r²SCAN predicts that AgAu2Bi (P4/mmm) has a main component V_zz of the EFG tensor at Au of -4.66 ×10²¹ V/m², a gold electric field gradient (EFG) asymmetry parameter of 0.54, a size of the Au NMR quadrupolar coupling C_Q of 61.6 MHz and a highest Au NQR frequency of 32.3 MHz. r²SCAN predicts that the 189Os Mössbauer spectrum of ThOs4P12 (Im-3) has an Os isomer shift relative to a ¹⁸⁹Ir source of -0.03 mm/s, an eQV_zz(Os) of 6.72 mm/s, a main component V_zz of the EFG tensor at Os of 9.43 ×10²¹ V/m² and an osmium electric field gradient (EFG) asymmetry parameter of 0.00. r²SCAN predicts that thallium bismuth mercury fluoride (TlBiHgF6) (No. 163) has a main component V_zz of the EFG tensor at Hg of 11.4 ×10²¹ V/m², a mercury electric field gradient (EFG) asymmetry parameter of 0.00, a size of the Hg NMR quadrupolar coupling C_Q of 107 MHz and a highest Hg NQR frequency of 53.5 MHz. r²SCAN predicts that the 197Au Mössbauer parameters of lanthanum palladium gold silicide (La2Pd3AuSi4) (No. 115) has a quadrupole splitting ΔE_Q of Au of -0.88 mm/s, a main component V_zz of the EFG tensor at Au of -8.30 ×10²¹ V/m² and a gold electric field gradient (EFG) asymmetry parameter of 0.00. r²SCAN gives the Nb-Au compound Nb8Au (No. 139) a main component V_zz of the EFG tensor at Au of 14.1 ×10²¹ V/m², a gold electric field gradient (EFG) asymmetry parameter of 0.00, a size of the Au NMR quadrupolar coupling C_Q of 186 MHz and a highest Au NQR frequency of 93.1 MHz. r²SCAN gives the 197Au Mössbauer spectrum of La4Ag3Au (Pm) a quadrupole splitting ΔE_Q of Au of -1.74 mm/s, a main component V_zz of the EFG tensor at Au of -15.9 ×10²¹ V/m² and a gold electric field gradient (EFG) asymmetry parameter of 0.45. r2SCAN+SOC gives the La-Ni-Ag compound La2Ni15Ag2 (No. 166) a magnetic anisotropy constant K of 1.52 MJ/m³, a MCA energy of 0.16 meV per magnetic atom, an anisotropy field B_a of 12 T, a magnetic hardness parameter √(K/(μ₀M_s²)) of 4.49 and a theoretical (BH)_max of 19 kJ/m³. r²SCAN predicts that the Ba-Pd-Au compound Ba3PdAu (No. 12) has a size of the Au NMR quadrupolar coupling C_Q of 82.1 MHz and a highest Au NQR frequency of 41.4 MHz. r2SCAN+rVV10 predicts that Ca4PS2 (No. 63) has a net magnetic moment μ of 0.0 Bohr magnetons per atom. r²SCAN predicts that Ti5Fe4Au (P4/mmm) has a main component V_zz of the EFG tensor at Au of -13.9 ×10²¹ V/m², a gold electric field gradient (EFG) asymmetry parameter of 0.00, a size of the Au NMR quadrupolar coupling C_Q of 184 MHz and a highest Au NQR frequency of 92.0 MHz. r2SCAN+rVV10 predicts that MgAl2O4 (111)/trigonal GeO2 (10-10) has a minimum atom–atom distance between film and substrate of 1.78 angstrom. r2SCAN+SOC gives holes in Ca4Bi2O9 (P-3c1) a (S²σ/τ)_max at T = 300 K of 12 ×10¹⁰ W/(m K² s), a (S²σ/τ)_max at T = 600 K of 14 ×10¹⁰ W/(m K² s) and a (S²σ/τ)_max at T = 900 K of 13 ×10¹⁰ W/(m K² s).